Calculated properties

We ran DFT-r2SCAN on GaAl₃O₆ in R-3 and found that its conduction-band density-of-states effective mass is 0.39 m_0, its NC (300 K) is 6.2e+18 cm⁻³, its E_CB2 − E_CB1 is 1.78 eV, its hole effective mass is 3.2 m_0, its effective hole mass for density of states calculations is 9.6 m_0 and its effective density of states for holes at T = 300 K is 7.5e+20 cm⁻³.
We ran DFT-r2SCAN on Ca2AuZn4Si3 in P-4m2 and found that its nearest-neighbour Zn–Si distance is 2.38 angstrom, its nearest-neighbour Au–Zn distance is 2.56 angstrom and its nearest-neighbour Ca–Zn distance is 3.13 angstrom.